Calculations on MgO₆V₂ [C2/m] (at a pressure of 10 GPa) with DFT (PBE) yield a calculated smallest direct gap of 2.816 eV. Calculations on C₂SiTi [P6₃mc] (using the HfSiC₂ cell parameters) with PBE0 yield a calculated smallest direct gap of 2.726 eV. With DFT (PBE), we obtain for a two-dimensional crystal of GeSSe₇Sn₃ a calculated smallest direct gap of 0.581 eV. With PBE+D3(BJ), we obtain for CuC₅N₃H₄S [P2₁] (at a pressure of 6 GPa) a calculated smallest direct gap of 1.152 eV. With HSEsol, we obtain for CsSb2Se4 [P-1] a calculated smallest direct gap of 1.843 eV. With GFN1-xTB (tight binding), we obtain for ordered Ge₀.₂Si₀.₈C [R3m] a calculated smallest direct gap of 3.300 eV. With HSE06@PBE, we obtain for ordered Cd₀.₇₅Zn₀.₂₅S [P-43m] (+1.5% shear, axes [001] and [110]) a calculated smallest direct gap of 2.286 eV. With DFT (PBE), we obtain for Ge3SiO8 [Cmmm] (+0.5% biaxial strain in the (100) plane) a calculated smallest direct gap of 1.750 eV.